Task: estimate the r2SCAN molecular dynamics result for the recoil ejection of O from the surface of bare anatase TiO2(001) (10.17 eV primary knock-on atom O, 0.01 Å deeper than the outermost atom, 2 O–Ti bonds to the slab, directed along the normal toward vacuum, 1.28 nm² cell, 0 K, one simulation).
Answer: kinetic energy of the O along the normal (at 4.93 fs) 9.25 eV, kinetic energy of the O along the normal (at 10.32 fs) 6.88 eV, kinetic energy of the O along the normal (at 15.59 fs) 4.66 eV, kinetic energy of the O along the normal (at 23.34 fs) 2.99 eV, kinetic energy of the O along the normal (at 32.7 fs) 1.97 eV and kinetic energy of the O along the normal (at 43.88 fs) 1.30 eV